According to TPSSh, H4 La4 S2 Se1 Te1 (No. 12) has a calculated band gap of 2.58 eV.

At the r²SCAN0 level, Ag1 Au1 Ge1 Te4 Zn1 (No. 82) shows a calculated band gap of 1.39 eV.

According to N12, Al4 Ga1 N5 (No. 44) has a hole mass (harmonic mean over directions) of 0.943 m_e.

According to CHGNet 0.3.0 (machine-learned potential), FeTiF6 (P-1) (remark: not the ground state) has a volume of 14.9 Å³/atom.